Q: What does r²SCAN give for BaPd5As2 (Immm)?
A: The arsenic 4p occupation number per atom is 3.7 and the EF-referenced center of mass of the occupied As 4p partial DOS is -4.26 eV.

Task: estimate the r²SCAN result for intermetallic Y₂NiGa₈ (P4/mmm).
Answer: yttrium 4d occupation number per atom 2.5, EF-referenced center of mass of the occupied Y 4d partial DOS -2.90 eV, nickel 3d occupation number per atom 8.8, EF-referenced center of mass of the occupied Ni 3d partial DOS -2.59 eV, gallium 4s occupation number per atom 1.1 and EF-referenced center of mass of the occupied Ga 4s partial DOS -6.45 eV

Q: What does r²SCAN give for Sr2MnPt4Si3 (P-4m2)?
A: The manganese 3d occupation number per atom is 5.5, the EF-referenced center of mass of the occupied Mn 3d partial DOS is -3.36 eV, the platinum 5d occupation number per atom is 9.1, the EF-referenced center of mass of the occupied Pt 5d partial DOS is -4.02 eV, the silicon 3p occupation number per atom is 3.1 and the EF-referenced center of mass of the occupied Si 3p partial DOS is -3.78 eV.

Task: estimate the r2SCAN+U result for Ba7CoV6O21Cl4 (Cmcm).
Answer: barium 5p occupation number per atom 5.9, VBM-referenced center of mass of the occupied Ba 5p partial DOS -10.62 eV, cobalt 3d occupation number per atom 7.1, VBM-referenced center of mass of the occupied Co 3d partial DOS -2.31 eV, vanadium 3d occupation number per atom 2.9 and VBM-referenced center of mass of the occupied V 3d partial DOS -3.43 eV

Q: What does r²SCAN give for Ba4Ta2O9 (P-3c1)?
A: The barium 5p occupation number per atom is 5.9, the VBM-referenced center of mass of the occupied Ba 5p partial DOS is -10.89 eV, the tantalum 5d occupation number per atom is 2.4, the VBM-referenced center of mass of the occupied Ta 5d partial DOS is -3.19 eV, the oxygen 2p occupation number per atom is 5.1 and the VBM-referenced center of mass of the occupied O 2p partial DOS is -1.91 eV.

Task: estimate the r²SCAN result for HfZrCr4 (F222).
Answer: hafnium 5d occupation number per atom 3.0, EF-referenced center of mass of the occupied Hf 5d partial DOS -1.57 eV, zirconium 4d occupation number per atom 3.1, EF-referenced center of mass of the occupied Zr 4d partial DOS -1.56 eV, chromium 3d occupation number per atom 5.1 and EF-referenced center of mass of the occupied Cr 3d partial DOS -1.78 eV

Task: estimate the r²SCAN result for intermetallic Sr₂Cu₂In₃ (C2/m).
Answer: copper 3d occupation number per atom 9.8, EF-referenced center of mass of the occupied Cu 3d partial DOS -3.12 eV, indium 5s occupation number per atom 1.3, EF-referenced center of mass of the occupied In 5s partial DOS -5.60 eV, indium 5p occupation number per atom 2.7 and EF-referenced center of mass of the occupied In 5p partial DOS -2.48 eV

Q: What does r2SCAN+rVV10 give for C10H12AgAsF6N4 (C2/c)?
A: The silver 4d occupation number per atom is 9.8, the VBM-referenced center of mass of the occupied Ag 4d partial DOS is -2.36 eV, the carbon 2p occupation number per atom is 2.8, the VBM-referenced center of mass of the occupied C 2p partial DOS is -5.34 eV, the arsenic 4s occupation number per atom is 0.6 and the VBM-referenced center of mass of the occupied As 4s partial DOS is -12.18 eV.